Simulation summary

When antisite Hf on the Si sublattice in Hf2Si (I4/mcm) is calculated with RPBE + dilute-defect thermodynamics with r²SCAN vibrations (remark: not checked against measurements), the log10 of the equilibrium concentration per lattice site at 400 °C (stoichiometric crystal) is -24.6, the log10 of the equilibrium concentration per lattice site at 400 °C (0.2 at.% excess Hf) is -2.9 and the log10 of the equilibrium concentration per lattice site at 400 °C (0.2 at.% excess Si) is -39.4.
When a defect pair of an O vacancy and an O vacancy in quartz-type GeO2 (charge +1, spin 1/2, about C1 symmetry, nucleus: O with 2 Ge at 1.73 to 1.77 Å, 3.55 Å from the atom with the most spin) is calculated with r²SCAN on HSE06 geometries (remark: this charge is never the stable one), the quadrupole coupling eQVzz/h of ¹⁷O is -7.61 MHz and the net spin on the atom (in its Voronoi cell) is 0.022 electrons.
We ran r²SCAN+rVV10 on RuO4 adsorbed on a full inhibitor layer of (dimethylamino)trimethylsilane (bound by SiMe3(NMe2) + H* → SiC3H9* + C2H7N; 0.7 per nm²) on methylated a-SiO2 (SiOCH model) with 2.8 Si-CH3 and 1.4 OH per nm² (1.45 nm² cell) (remark: one patch of a glass that a learned potential made; the slab may have a lower form) and found that its shortest distance from the molecule's Ru to the surface's O is 3.45 Å, its height of the precursor's Ru above the undisturbed layer's top heavy atom is -3.1 Å and its net Bader charge of the adsorbed molecule is -0.05 e.
We ran B3LYP-D4/C-PCM on the third intermediate in the aqueous cleavage of the Si-O bond of Si(OSi(OH)3)2F-OSi(OH)3 (a cluster model of SiO2) by water (helped by H3PO4) (3 further explicit waters, etchant at 1 mol/L, associative path; at this point: adduct) and found that its Si-O distance (bond to the leaving group) is 1.980 Å.
We ran PBEsol on HSE06 geometries on a defect pair of an Al-for-Hf substitution and an O vacancy in monoclinic HfO2 (charge +2, spin 1/2, on the O site with 3 Hf at a mean 2.08 Å, about C1 symmetry, nucleus: Hf with 7 O at 2.03 to 2.25 Å, 4.69 Å from the atom with the most spin) (remark: the isotropic part lacks core polarization) and found that its isotropic ¹⁷⁷Hf hyperfine coupling a is 3.15 MHz and its axial ¹⁷⁷Hf hyperfine coupling b (A∥ = a + 2b) is 1.54 MHz.
When the reaction HiPr-amd* → iPr-amd* + H* on Si-terminated NiSi2(111) (HiPr-amd: N,N'-diisopropylacetamidine, iPr-amd: N,N'-diisopropylacetamidinate) is calculated with optB88-vdW//rev-vdW-DF2 (remark: not checked against measurements), the reaction energy (each species adsorbed separately) is -0.23 eV.
When an O atom (bonded to 3 In; to 3 In and 1 Ga without the defect; 2.91 Å from the defect) at an O vacancy (charge +2; the missing O was bonded to 3 In and 1 Zn; nearest metals In at 2.3 Å, In at 2.4 Å, In at 2.4 Å, Zn at 2.7 Å and Ga at 3.6 Å) in In-Ga-Zn oxide (amorphous, 4:1:1 metal atomic ratio) is calculated with LAK on r²SCAN geometries (remark: such values missed their lab check; a learned potential made the glass; includes a lasting rearrangement of the glass), the quadrupole coupling C_Q of ¹⁷O is 4.46 MHz.
We ran HSE06-D3(BJ)//r²SCAN+rVV10 on tetrakis(dimethylamido)hafnium adsorbed on a full inhibitor layer of ethanol (bound by EtOH + OH* → C2H5O* + H2O; 3.4 per nm²) on amorphous MoO3 with 4.1 OH per nm² (a model of molybdenum's native oxide) (1.46 nm² cell) (remark: not checked against measurements; includes a rearrangement of the surface; one patch of a glass that a learned potential made) and found that its molecular adsorption energy (negative if bound) is -1.71 eV.